O on N's site next to a vacancy of B in h-BN (space group P63/mmc) (at the measured lattice, charge -1, spin 1/2, about C2v symmetry, nucleus: B with 3 N at 1.40 to 1.49 Å, 1.4 Å from the atom with the most spin, mean of 2 alike) was studied in PBEsol on HSE06 geometries, where its ¹¹B Fermi contact term A<sub>iso</sub> equals 11.0 MHz, its b(¹¹B) (A∥ = a + 2b) equals 4.93 MHz, its C<sub>Q</sub>(¹¹B) equals 3.15 MHz and its integrated spin magnetization in the atom's Voronoi volume equals 0.015 electrons.